Simulation summary

Formula, Space group, Case, Theory, Remark, Result
AlBN2, "Pm, No. 6", +1% [100] uniaxial strain, r²SCAN+rVV10, -, strain energy per atom 0.676 meV atom⁻¹; uniaxial tensile stress (negative in compression) 2.278 GPa
LaYAl2In2, "P-3m1, No. 164", -, DFT-HSE06, doubtful: it includes the strain energy of another functional's geometry, E_form -0.57 eV/atom